Calculated properties

| Formula | Space group | Case | Method | Remark | Result |
|---|---|---|---|---|---|
| I2 adsorbed on a MnP-type RhSi(011) slab (axes b < a < c), Si-terminated and precovered with 8.8 Cl per nm² | - | 1.58 nm² of surface per periodic cell | rev-vdW-DF2 | this method missed its lab check on clean surfaces | E$_{ads}$ (negative if bound) -0.72 eV |
| interstitial H near the interface of HfO2/SiO2 on Si(001) | - | 2.8 Å into the amorphous SiO2 from interface 3, the second interface of SiO2 with HfO2, bonded to 1 O at charge +1, bonded to 1 Si at charge -1 | DFT-HSE06 | one site in one model; its rebonding leaves an atom further out short of a bond | M$_{tot}$ (spin) for charge state -1 0.00 Bohr magnetons; d$_{min}$ of the H atom (bond to Si, q = -1) 1.451 Å; IAO partial charge on H (charge state -1) -0.14 e |
| cubic diamond (carbon) | - | substitutional Na, charge -2, spin 1/2, about C3v symmetry, nucleus: C with 4 C at 1.47 to 1.56 Å and 1 Na at 2.46 Å, 1.47 Å from the atom with the most spin, mean of 3 alike | DFT-HSE06 | - | isotropic ¹³C hyperfine coupling constant -24.1 MHz; ¹³C anisotropic hyperfine parameter b (A∥ = a + 2b) -1.03 MHz; Voronoi spin population of the atom -0.006 electrons; PAW-sphere s spin population of the atom -0.004 electrons; PAW-sphere p spin population of the atom -0.015 electrons |
| m-phase HfO$_{2}$ (P21/c) containing aluminum at 6.25% and niobium at 6.25% of all cations | - | in-plane cell vectors of the polar phase's (001) plane scaled by -2% biaxial strain, own orientation of lowest energy, one special quasi-random Hf$_{28}$Al$_{2}$Nb$_{2}$O$_{64}$ cell | DFT-PBEsol | not checked against measurements | energy referenced to the polar Pca21 film -53.8 meV per formula unit |
| three-step thermal ALD cycle Ni(dmap)2 → O$_{3}$ → H$_{2}$ depositing Ni on Ni(111) | - | doses: 10 Pa for 2 s then 100 Pa for 10 s then 100 Pa for 10 s, with 5 s purges, dmap: 1-dimethylamino-2-propoxide | a mean-field microkinetic model on optB88-vdW//rev-vdW-DF2 (worse than guessing on published processes) | this model missed its lab check; the model has no sink for the precursor's carbon, so any that stays limits growth; self-limited growth, with solid C favoured; not yet steady | net Ni growth per cycle at 100 °C 9.0 atoms/nm² |
| θ-aluminum(III) oxide | - | F–F defect pair ($\mathrm{F_{O}}$–$\mathrm{F_{O}}$), charge +1, spin 1/2, on the O site with 3 Al at a mean 1.83 Å and the O site with 3 Al at a mean 1.79 Å, about C1 symmetry, nucleus: O with 4 Al at 1.76 to 1.98 Å, 1.76 Å from the atom with the most spin | r2SCAN on HSE06 geometries | this charge is never the stable one | nuclear quadrupole coupling constant of ¹⁷O -0.62 MHz; Voronoi spin population of the atom 0.047 electrons |
| oxygen vacancy (V_O) close to the interface between amorphous La$_{2}$O$_{3}$ and amorphous HfO$_{2}$ | - | 3.5 Å deep in the a-La$_{2}$O$_{3}$ layer measured from interface 1, bonded to 4 La | DFT-HSE06 | one site in one model; a metastable level; the glass itself may hold the carrier; a lower electronic state wasn't relaxed; includes a wider rearrangement of the stack; not converged with the cell's size; this method missed its lab check | thermodynamic transition level ε(-1/-2) relative to the valence band maximum of amorphous La$_{2}$O$_{3}$ 4.32 eV; (-1/-2) charge transition level below the CBM of amorphous La$_{2}$O$_{3}$ 0.40 eV; thermodynamic transition level ε(-1/-2) relative to the valence band maximum of amorphous HfO$_{2}$ 5.03 eV; (-1/-2) charge transition level below the CBM of amorphous HfO$_{2}$ 0.53 eV |
| anatase TiO2 | I41/amd | vacancy of Ti, net spin 0 μB at charge -2 and 1 μB at charge -3, in a metastable form at charge -2 | HISS | one charge is never the lowest (negative U); a lower electronic state was found; one vibration describes it poorly; the carrier changes its orbital on the way; such barriers missed their lab check, and real ones can be far lower | classical activation energy for electron capture at charge -2, from the CC diagram 0.61 eV |
| amorphous Ga-Zn oxide (Ga:Zn = 5:1) | - | O atom (bonded to 3 Ga; 1.69 Å from the defect) at an O vacancy with one H 4.0 Å away (charge +1; as H on metal; the missing O was bonded to 3 Ga; the metals nearest to the vacant site are Ga at 1.7 Å, Ga at 2.1 Å, Ga at 2.4 Å, Ga at 3.0 Å and Ga at 3.4 Å) | DFT-r2SCAN | not checked against measurements; a learned potential made the glass; includes a lasting rearrangement of the glass; without the cell's charged background, about 0.2 eV higher per unit of positive charge; with the core hole its sign may differ | ΔE$_{B}$(O 1s, initial state) with respect to the pristine-film O average 1.40 eV; initial-state O 1s core-level binding energy shift relative to the same atom in the defect-free structure 0.91 eV |
| bare Ru(0001) | - | N atom (bonded to 2 C and Zr) of intact adsorbed ZrCp(NMe2)3, coverage 0.99 per nm² | RPBE ΔSCF on r2SCAN+rVV10 geometries | not checked against measurements; partly dissociated, with a bond stretched by over 18%; the hole is probably overscreened in this small cell; a charge-transfer final state, so the main line may lie higher | core-level N 1s binding-energy shift (relative to N bonded to 2 C and Zr in gaseous ZrCp(NMe2)3, a mean over 3 such atoms, after adding the adsorbate-free surface's work function) 0.14 eV |
| 2H-MoS$_{2}$:Re (P63/mmc, [Re] = 5.8×10²⁰ cm⁻³, 3.12% of Mo sites) | - | bulk layered material, ordered neutral dopants, lattice constants fixed at pristine r2SCAN+rVV10 values, SOC neglected | LAK on r2SCAN+rVV10 geometries | not checked against measurements | doping-induced conduction band edge shift ΔE$_{c}$ for the lowest split level (majority spin) -0.063 eV; spectral weight of the lowest sublevel of the split conduction band edge (majority spin) 58 %; change in energy on doping of the second-lowest component of the split majority-spin conduction band edge -0.014 eV; spectral weight of the second-lowest level into which the conduction band edge splits, majority spin 35 % |
| electron-induced breakup of a free ZrCl$_{3}$(NiPr$_{2}$) molecule into structurally rearranged ZrCl$_{2}$(NiPr$_{2}$)⁺, a neutral chlorine atom and 2 outgoing electrons | - | - | ωB97M-V//ωB97X-D3(BJ) | not checked against measurements | thermodynamic energy threshold E$_{thr}$ at 0 K 11.39 eV |
| gas-phase silylation reaction RuOF$_{4}$ + SiH$_{2}$Cl$_{2}$ → RuO(SiHCl$_{2}$)F$_{3}$ + HF | - | - | PBE0-D3(BJ)//ωB97X-D3(BJ) | not checked against measurements | activation enthalpy ΔH‡ at 298 K for the singlet pathway from isolated reactants 117.7 kJ mol⁻¹ |
| reaction Al(C2H5)2(Cp)* → Al(C2H5)(Cp)* + C2H5* on Al/Cu-terminated θ-CuAl2(101) | - | - | r2SCAN+rVV10//rev-vdW-DF2 | this method puts whole depositions too far uphill | Δ$_{r}$E for separately adsorbed species -0.33 eV |
| amorphous In-Zn mixed oxide with a molar In-to-Zn ratio of 1:1 | - | O atom (bonded to 2 In and 2 Zn; 2.82 Å from the defect) at interstitial H (charge -1; as H on metal; nearest metals Zn at 1.6 Å, In at 1.9 Å, Zn at 2.2 Å, In at 3.2 Å and In at 3.2 Å) | DFT-r2SCAN | not checked against measurements; a learned potential made the glass; usually not the lowest form at this charge; without the cell's charged background, about 0.2 eV higher per unit of positive charge; with the core hole its sign may differ | ΔE$_{B}$(O 1s, initial state) with respect to the pristine-film O average 0.32 eV; initial-state O 1s core-level binding energy shift relative to the same atom in the defect-free structure -0.13 eV |
| hafnium zirconate (HfZrO$_{4}$) | Pc | W atom occupying a Hf lattice site, polar orthorhombic phase, Hf and Zr in alternate (001) planes, charge -1, spin 3/2, about C1 symmetry, nucleus: O with 2 Zr at 2.11 to 2.24 Å, 1 W at 2.21 Å and 1 Hf at 2.24 Å, 2.21 Å from the atom with the most spin | r2SCAN on HSE06 geometries | in a test radical the isotropic part was over 25% off the all-electron value | ¹⁷O A$_{iso}$ -6.27 MHz; anisotropic part b of the ¹⁷O hyperfine interaction (A∥ = a$_{iso}$ + 2b) 1.31 MHz |
| alpha-cristobalite SiO$_{2}$ (101) surface carrying 4.9 × 10¹⁴ single silanols/cm² | - | band of the O-H stretch of OH bonded to Hf and Si (one mode per cell) at the reacting site after the step O-HfCl3* + O → O-HfOCl2* + Cl (earlier: HfCl4 binds at O-H and loses Cl as HCl), cell covering 1.6 square nanometres | r2SCAN+rVV10 | not checked against measurements; the product may have lower forms | IR band intensity per simulation cell (electric field along the surface normal) 6.1 km/mol |
| Ge dangling bond backed by two Si and one Ge near the interface of SiO$_{2}$ on relaxed Si$_{0.25}$Ge$_{0.75}$(001) | - | 1.4 Å into the Si0.25Ge0.75 from interface 1, total charge 0, reaction: Ge• + HF → Ge-F + H | HISS | one path at one site in one model; not checked against measurements | total-energy change from separated reactants to separated products 1.29 eV |
| SiO2 on Si0.75Ge0.25(110) strained to Si | - | Si dangling bond (backed by three Si, a centre of the Pb family) with added SH near the interface, 0.8 Å into the Si0.75Ge0.25 from interface 2 | HISS | one site in one model; the site was built around H, so may be tight; a lower structure may be missing; not checked against measurements | passivation reaction energy (negative if exothermic) exchanging atoms with orthorhombic S8 and H2 molecules (Fermi level at mid-gap of Si0.75Ge0.25) -0.61 eV; passivation reaction energy (negative if exothermic) from H$_{2}$S, releasing 1/2 H$_{2}$, Fermi level at mid-gap of Si$_{0.75}$Ge$_{0.25}$ -0.12 eV |
| reaction TiF$_{4}$* + SiCl$_{3}$* → TiF$_{3}$* + SiCl$_{3}$F* on the Si/Ti-terminated Ti$_{5}$Si$_{3}$(0001) surface | - | - | RPBE//rev-vdW-DF2 | this method puts whole depositions too far uphill; the program warned about an electronic state | Δ$_{r}$E for separately adsorbed species 0.39 eV |
| 4H-carborundum | - | vanadium atom occupying a Si lattice site neighboring the C self-interstitial, 4H polytype, charge 0, spin 1/2, on the quasi-cubic site of Si, about Cs symmetry, nucleus: V with 5 C at 1.87 to 2.04 Å, part of the defect and with the most spin | r2SCAN on HSE06 geometries | not checked against measurements | vanadium-51 quadrupolar coupling C$_{Q}$ 7.45 MHz |
| free-standing (010) slab of polar orthorhombic (Pca21) ZrO$_{2}$ with 6 cation layers | - | polar axis c, unpassivated 2×1 cell, 1 Ti replacing Zr in a 54 Å² cell, dopants at mid-thickness | r2SCAN+rVV10 | not checked against measurements; the k-mesh can miss a band edge | IP (surface with the higher vacuum level) 8.02 eV; ionisation energy I measured to the lower of the slab's two vacuum levels 7.83 eV; χ (face with higher E$_{vac}$) 4.76 eV; lower-vacuum-level-side electron affinity 4.58 eV; calculated VBM–CBM gap (counting any surface states) 3.26 eV |
| uptake of one C$_{6}$H$_{5}$NO$_{2}$ by aqueous [WO$_{3}$(OH)]⁻ to form [WO$_{2}$(C$_{6}$H$_{4}$NO$_{2}$)(OH)$_{2}$]⁻ | - | ligand, in any protonation state: picolinate | ωB97M-V/SMD//B3LYP-D4 with 12 explicit outer waters plus a DLPNO-CCSD(T) correction found without them | not checked against measurements, and ωB97M-V/SMD's mean absolute error on binding constants is 2.5 log units | log K$_{eq}$ at 25 °C 3.6 |
| trinickel silicide (Ni$_{3}$Si) | Pm-3m | Zr atom occupying a Ni lattice site | DFT-r2SCAN | not checked against measurements | Zr impurity formation energy, referenced to bulk Zr and bulk Ni 1.10 eV |
| Si(001)(2×1)-H | - | band of the symmetric B-H stretch of BH2 bonded to Ge and Si (one mode per cell) at the reacting site after the step BH3(g) + H* → BH2* + H2(g) (at a surface Ge atom next to Si), cell covering 2.4 square nanometres | r2SCAN+rVV10 | not checked against measurements; the product may have lower forms | IR band intensity per simulation cell (electric field along the surface normal) 3.7 km/mol |
| MgSe$_{2}$Zn | P-4m2 | Ag atom occupying a Mg lattice site, ordered structure, atoms exchanged with the bulk elements | rev-vdW-DF2 with HSE06 band edges | not checked against measurements | E$_{form}$ (E$_{F}$ at midgap) 2.96 eV; lowest-formation-energy charge state at midgap -1 e |
| Os monomer on bare TaC(100) | - | - | RPBE | the same calculation in r2SCAN+rVV10 missed its lab check on metal adatoms | adsorption energy relative to the free atom (negative = bound) -4.745 eV |
| CNTi$_{2}$ | I4$_{1}$/amd | vacancy-assisted K migration, ordered alloy, substitutional on the Ti site, paired with a Ti vacancy | PBEsol on r2SCAN geometries | not checked against measurements; activation energies built on it missed their lab check | E$_{m}$ (3D) 5.19 eV; highest saddle-point energy for solute jumps, relative to the most stable solute–vacancy pair 3.41 eV |
| isolated Ni adatom at a close-packed step edge of Pt(100) | - | - | transition-state theory on RPBE with r2SCAN+rVV10's prefactor | the same calculation in r2SCAN+rVV10 missed its lab check on barriers | hopping rate per path for step descent at 25 °C 0.00053 s⁻¹; hopping rate per path for step descent at 100 °C 0.83 s⁻¹; hopping rate per path for step descent at 250 °C 3600 s⁻¹; hopping rate per path for step descent at 400 °C 380000 s⁻¹ |
| an N vacancy near the interface of Si3N4 on the polar faces of GaN | - | 1.4 Å into the GaN from interface 1, the Ga face, (0001), of GaN against Si3N4 | DFT-r2SCAN | one site in one model; the defect moves or rebonds away from this site; the same calculation in HSE06 missed its lab check | +1/-1 CTL relative to the GaN VBM 1.98 eV |
| titanium disilicide (TiSi$_{2}$) | Cmcm | vacancy-assisted Ir migration, on the Si site, paired with a V_Si, axes a < c < b | optB86b-vdW on r2SCAN geometries | not checked against measurements; activation energies built on it missed their lab check | E$_{m}$ in the (010) plane 1.16 eV; upper bound on the 3D migration barrier 2.44 eV; highest saddle-point energy for solute jumps, relative to the most stable solute–vacancy pair 1.16 eV |
| cubic yttrium sesquioxide | Ia-3 | vanadium atom occupying an Y lattice site, Y site in a shell of 6 O, mean radius 2.28 Å, charge states +1 and 0 with net moments of 1 μB and 2 μB respectively | DD-r2SCAN + one-dimensional multiphonon theory with HSE06 coupling | a real capture probably passes through an excited state; the carrier changes its orbital on the way; from an extrapolated curve; other routes probably dominate; depends on where the coupling is taken; such values missed their lab check badly, and real capture can be far faster | electron-capture cross section of the +1 charge state at 300 K, direct multiphonon process 3.7e-22 cm² |